Calculated properties

At the level of a mean-field microkinetic model on RPBE//rev-vdW-DF2 (worse than guessing on published processes), thermal ALD of CoSi2 on Si-terminated CoSi2(111) using Co2(CO)8, Si2Cl6 and H2 in sequence (doses: 10 Pa for 2 s then 100 Pa for 10 s then 100 Pa for 10 s, with 5 s purges) (remark: this model missed its lab check; growth from the precursor alone may be false; the model has no sink for the precursor's carbon, so any that stays limits growth; unlimited, CVD-like growth from an endless supply of gas, off the film's composition) shows a net growth per cycle (GPC) of Co at 300 °C of 1.9 atoms/nm² and a net growth per cycle (GPC) of Co at 400 °C of 15 atoms/nm².